DFT results

cubic IrNi₇ in Fm-3m, point defect V_Ni⁰, site 4a at 0 0 0, Ni-rich
functional: r²SCAN
defect formation energy: 1.2 eV

orthorhombic CaSrSi in Pnma, point defect Caᵢ
functional: HSE06
transition level above valence band (+2/+1): 0.83 eV
transition level below conduction band (+2/+1): 0.03 eV
transition level above valence band (+1/0): 0.86 eV
transition level below conduction band (+1/0): 0.00 eV

rhombohedral Sc₄Ba₃O₉ in R-3m, (01-12) surface plane, terminated by half a plane of BaO, with O beneath
functional: r²SCAN
empty surface states below conduction bottom: 0.31 eV
tensile surface stress averaged over directions: 1.2 N/m

chalcopyrite silver aluminum selenide, point defect Si_Al, in the growth that favours it most
functional: r2SCAN with HSE06 band edges
formation energy with Fermi level at valence band top (charge +1): -0.61 eV
formation energy with Fermi level at valence band top (charge 0): 1.61 eV
formation energy with Fermi level at valence band top (charge -1): 3.58 eV

3R β-copper(I) thiocyanate in R3m, point defect N_S
functional: HSE06
transition level above valence band (0/-1): 0.70 eV
transition level below conduction band (0/-1): 2.72 eV

tetragonal MgAg₂GeO₄ in I-4, point defect V_Ge, in equilibrium with the phases into which the crystal would decompose
functional: r2SCAN with HSE06 band edges
remark: further charges may be stable
formation energy with Fermi level at valence band top (charge +2): 3.15 eV
formation energy with Fermi level at valence band top (charge +1): 3.42 eV
formation energy with Fermi level at valence band top (charge -1): 5.55 eV
formation energy with Fermi level at valence band top (charge -2): 7.66 eV
formation energy with Fermi level at valence band top (charge -3): 10.51 eV

monoclinic C₁₄H₈Cu₂N₆O in C2/c, point defect V_N, site 8f at 0.13 0.18 0.13, in equilibrium with the phases into which the crystal would decompose
functional: r2SCAN+rVV10 with HSE06 band edges
formation energy with Fermi level at valence band top (charge -1): 2.58 eV

bixbyite scandium oxide in Ia-3, cobalt interstitial migration, q=+3
functional: r²SCAN
remark: r2SCAN's barrier changed by -0.30 eV from the smaller supercell to the larger, so it may not be converged in the cell's size; At the highest saddle the closed shell isn't the lowest electronic state; If the spin changes on the way, to 2 unpaired electrons, the barrier in r2SCAN in the smaller cell could be as low as 2.16 eV; If the spin changes on the way, to 4 unpaired electrons, the barrier in r2SCAN could be as low as 2.07 eV; If the spin changes on the way, to 4 unpaired electrons, the barrier in HSE06 could be as low as 1.94 eV
migration barrier (in all three dimensions): 2.96 eV

hexagonal Be₃SrO₄ in P-62c, point defect Hᵢ
functional: r2SCAN with HSE06 band edges
transition level above valence band (+1/-1): 3.11 eV
transition level below conduction band (+1/-1): 2.61 eV

rhombohedral GaNi₆Ca₃B₂ in R-3m, V_Ni migration, path: the easiest
functional: r2SCAN on a learned potential's paths
migration barrier: 1.61 eV

2H-CuAlO2 in P63/mmc, (21-30) surface, ending in CuO2 over 2 Al
functional: r²SCAN
outer atoms move out from slab middle (Cu): -0.05 Å
outer atoms move out from slab middle (O): 0.00 Å

monoclinic CdAg₂SiSe₂S₂ in C2, point defect V_Ag
functional: r2SCAN with HSE06 band edges
transition level above valence band (0/-1): 0.15 eV
transition level below conduction band (0/-1): 1.57 eV

4H-silicon carbide in P6₃mc, argon interstitial migration, q=0
functional: r²SCAN
remark: At the highest saddle the closed shell isn't the lowest electronic state
migration barrier (within the (0 0 1) plane): 2.15 eV
upper bound on the migration barrier (in all three dimensions): 3.19 eV

monoclinic C₁₄H₁₄MnN₂O₅S₂ in C2/c, (0 0 1) surface plane, terminated by H (out of CHS), with half a plane of H, CS (out of CHS), H, C, 2 C, O, CH, C, HO, C, N, H, H, MnO, H, H, N, C, HO, C, CH, O, 2 C, C, H and CHS beneath
functional: r2SCAN+rVV10
surface energy: 0.2 J/m2

tetragonal ordered ZnTe₀.₂Se₀.₈ in I-4m2, point defect Seᵢ
functional: r2SCAN with HSE06 band edges
emission width at 300 K (electron capture at charge +1): 0.31 eV

cubic BeCd₃Se₄ in P-43m, point defect N_Se, in the growth that favours it most
functional: r2SCAN+rVV10 with HSE06 band edges
remark: further charges may be stable
formation energy with Fermi level at valence band top (charge +1): 3.87 eV
formation energy with Fermi level at valence band top (charge 0): 3.82 eV
formation energy with Fermi level at valence band top (charge -1): 4.09 eV

orthorhombic AlSr₃As₃ in Cmce, self-trapped hole (STH)
functional: r2SCAN+rVV10
remark: no self-trapped carrier was found
trapping energy: 0.00 eV

orthorhombic BeCdSe₂ in Pna2₁, point defect F_Se, site 4a at 0.11 0.15 0.6
functional: r2SCAN with HSE06 band edges
transition level above valence band (+1/-1): 1.77 eV
transition level below conduction band (+1/-1): 1.04 eV

α-germanium, Fᵢ-In_Ge
functional: HSE06
net spin moment (charge 0): 0 μB
net spin moment (charge -2): 0 μB

monoclinic Ca₅Si₂N₆ in C2/m, point defect Tm_Ca, site 4i at 0.09 0 0.71
functional: r2SCAN with HSE06 band edges
remark: further charges may be stable
unpaired electrons outside 4f shells (charge +1): 0.00
unpaired electrons outside 4f shells (charge 0): 1

monoclinic lithium orthoantimonate in P2/c, point defect W_Sb
functional: r2SCAN with HSE06 band edges
emission width at 300 K (hole capture at charge 0): 0.74 eV

m-hafnium oxide, N_O-Mg_Hf
functional: HSE06
remark: Mg_Hf–N_O(+3) has rearranged away from the named sites
transition level above valence band (+3/+2): 1.14 eV
transition level below conduction band (+3/+2): 4.55 eV

rhombohedral YSr₂SbO₆ in R-3, (11-20) surface plane, O-terminated, with O and O beneath, from the bulk band edges
functional: HSE06
electron affinity: 1.4 eV

orthorhombic yttrium tungstate, point defect Zr_Y
functional: r2SCAN with HSE06 band edges
unpaired electrons (charge +1): 0.00
unpaired electrons (charge 0): 1
unpaired electrons (charge -1): 2